DFT results

| compound | method | result |
|---|---|---|
| SiO₂(110) (I-42d) with a SrMg₂N₂(10-11) overlayer | r2SCAN+rVV10 | shortest nearest-neighbour distance across the interface 1.67 angstrom |
| KF(100) with a NiSb(10-11) overlayer | r2SCAN+rVV10 | shortest nearest-neighbour distance across the interface 2.02 angstrom; interface dipole potential 2.21 eV |
| YOF(0001) with a CeO₂(111) overlayer | r2SCAN+rVV10 | ideal work of separation (W_sep) 1.45 J/m2; shortest nearest-neighbour distance across the interface 2.40 angstrom; interface dipole potential -0.63 eV |
| 1L-Sb₂Te₂Se/1L-PtS₂ | HSE06 with r2SCAN's spin-orbit shift | calculated band gap of PtS₂ 2.621 eV; calculated band gap of Sb₂Te₂Se 0.762 eV |